Simulation summary

Task: estimate the PBEsol (partly with r2SCAN force constants) + T-matrix and Boltzmann transport result for an O_Sb center in aluminum antimonide (F-43m, No. 216) (q = +1, O relaxed off-site, no electron–phonon scattering, defect density 1e20 cm⁻³) (remark: the same calculation in r2SCAN missed its lab check on dopants that give free carriers).
Answer: mean phonon-defect scattering rate from the mass change alone (0.5 THz) 0.059 ns⁻¹, mean phonon-defect scattering rate from the mass change alone (1 THz) 0.96 ns⁻¹, mean phonon-defect scattering rate from the mass change alone (1.5 THz) 7.8 ns⁻¹, mean phonon-defect scattering rate from the mass change alone (2 THz) 32 ns⁻¹ and mean phonon-defect scattering rate from the mass change alone (3 THz) 130 ns⁻¹